Calculated properties

Within r²SCAN+rVV10, AuY<sub>4</sub>PTe<sub>2</sub> (P2/m) is found to have an interband ε2 (3 eV) of 8.9 and an interband ε2 (5 eV) of 8.9.

Within r2SCAN, Rh<sub>5</sub>Co<sub>3</sub> (Cmmm) is found to have a states at the Fermi level of 0.97 per eV per atom.

Within r²SCAN shifted to the HSE06 gap, tetragonal Fr2SrF4 (francium strontium fluoride) (#139) is found to have a refractive index at long wavelengths of 1.53, an electronic permittivity of 2.33, a refractive index at 589 nm of 1.54, a birefringence at long wavelengths of 0.003, a birefringence at 589 nm of 0.003 and a Abbe number of 78.

VNb<sub>3</sub>C<sub>2</sub>P<sub>2</sub> (P3m1) was studied in r2SCAN, where its nearest neighbours (V–C) equals 2.12 Å, its nearest neighbours (Nb–C) equals 2.21 Å, its nearest neighbours (V–P) equals 2.46 Å and its nearest neighbours (Nb–P) equals 2.56 Å.

Within r²SCAN+U, Ti<sub>3</sub>Mn<sub>5</sub>Ca<sub>8</sub>O<sub>24</sub> (P4/mmm) is found to have an electron density of states mass of 1.2 m_e, an effective density of conduction states at 300 K of 3.4e+19 per cm³, a distance to the next conduction band of its spin of 0.21 eV, a distance to the conduction bottom of the other spin of 0.00 eV, a hole mass of 1.6 m_e and a hole density of states mass of 2.0 m_e.

Within r²SCAN+rVV10, UBa<sub>2</sub>Rb<sub>3</sub>S<sub>6</sub> (C2/m) is found to have a mean Bader charge (Rb) of 0.80 e, a mean Bader charge (Ba) of 1.46 e, a mean Bader charge (U) of 2.21 e and a mean Bader charge (S) of -1.26 e.

Within r²SCAN+rVV10, C<sub>12</sub>H<sub>23</sub>PSe (P-1) is found to have a hole mass (at 14° from a) of 13 m_e and a hole mass (at 18° from c) of 29 m_e.

Within r²SCAN+rVV10, NpNdO<sub>2</sub>I<sub>2</sub> (P4mm) is found to have a formation energy of -2.82 eV/atom.

Within r2SCAN, ZnRh<sub>5</sub>Ni<sub>2</sub>Y<sub>2</sub> (P4/mbm) is found to have a plasma frequency of 2.75 eV, a rms Fermi velocity of 2.42 ×10⁵ m/s, a resistivity times mean free path of 17.3 ×10⁻¹⁶ Ω m², a lowest plasma frequency of 2.38 eV, a highest plasma frequency of 3.36 eV and a resistivity times mean free path along best axis of 12.0 ×10⁻¹⁶ Ω m².

AuPt<sub>5</sub>Si (P4/mmm) was studied in r2SCAN, where its electrons per atom (filled shells, Pt 5d) equals 9.0, its band centre from the Fermi level (filled shells, Pt 5d) equals -3.19 eV, its electrons per atom (filled shells, Au 5d) equals 9.6, its band centre from the Fermi level (filled shells, Au 5d) equals -4.40 eV, its electrons per atom (filled shells, Si 3p) equals 2.7 and its band centre from the Fermi level (filled shells, Si 3p) equals -5.44 eV.

Fe<sub>2</sub>Si<sub>3</sub> (P-4c2) was studied in r2SCAN, where its effective density of valence states at 300 K equals 5.3e+18 per cm³, its distance to the next valence band of its spin equals 0.76 eV and its distance to the valence top of the other spin equals 0.29 eV.

Within r2SCAN, MoNb<sub>3</sub> (P4/mmm) is found to have a formation energy of -0.05 eV/atom.

C<sub>8</sub>H<sub>14</sub>CuO<sub>12</sub> (P2<sub>1</sub>) was studied in r²SCAN+rVV10, where its mean Bader charge (Cu) equals 1.31 e, its mean Bader charge (H) equals 0.41 e, its mean Bader charge (C) equals 0.97 e and its mean Bader charge (O) equals -1.24 e.

Within HSE06, HfMnLi<sub>4</sub>O<sub>6</sub> (C2) is found to have a sizes of the largest moments within atomic spheres (Mn) of 2.66 μB.

AgCu<sub>3</sub> (P2<sub>1</sub>/m) was studied in r2SCAN, where its electrons per atom (filled shells, Cu 3d) equals 9.8, its band centre from the Fermi level (filled shells, Cu 3d) equals -2.85 eV, its electrons per atom (filled shells, Ag 4d) equals 9.8 and its band centre from the Fermi level (filled shells, Ag 4d) equals -5.13 eV.

Sr2MgNiIn6 (P-3m1) was studied in r2SCAN, where its bulk modulus equals 45 GPa.

LiMn<sub>2</sub>O<sub>10</sub>P<sub>2</sub> (P1) was studied in HSE06, where its sizes of the largest moments within atomic spheres (Mn) equals 2.54 μB and its sizes of the largest moments within atomic spheres (O) equals 0.76 μB.

Within r2SCAN, Sn<sub>2</sub>LaLi (Cmcm) is found to have a permittivity at 633 nm (ε1) of 2.7 and a permittivity at 633 nm (ε2) of 16.

Within r2SCAN, InIr<sub>2</sub>Ti<sub>6</sub> (C2/m) is found to have a mean Bader charge (Ti) of 0.85 e, a mean Bader charge (Ir) of -2.04 e and a mean Bader charge (In) of -1.04 e.

Within r2SCAN, GaNi<sub>5</sub>B (P4/mmm) is found to have a mean Bader basin volume (Ni) of 10.8 Å³, a mean Bader basin volume (Ga) of 10.9 Å³ and a mean Bader basin volume (B) of 7.6 Å³.

TiBi<sub>3</sub>K<sub>3</sub>S<sub>8</sub> (R-3m) was studied in r²SCAN+rVV10, where its hole mass (in the ab plane) equals 0.54 m_e and its hole mass (along c) equals 14 m_e.

HfTe (P4/nmm) was studied in r²SCAN+rVV10, where its mean interband ε2 from 800 to 2500 nm equals 18.

Within r²SCAN+U, CrNbMoO6 (C2/c) is found to have a magnetic moment of 0.56 μB/atom.

Within r²SCAN+U, RuCu<sub>2</sub>Sr<sub>3</sub>O<sub>9</sub> (P-3m1) is found to have a resistivity times mean free path along worst axis of 514 ×10⁻¹⁶ Ω m².